First-principles data

Calculations on the (100) surface of ScZrTi2P2 [I4mm] (film 3.7 angstroms in thickness) with DFT-LDA yield a theoretical VBM–CBM gap of 0.0 eV. Calculations on Ta2Nb5Co6 [R-3m] with r2SCAN meta-GGA yield a theoretical VBM–CBM gap of 0.0 eV.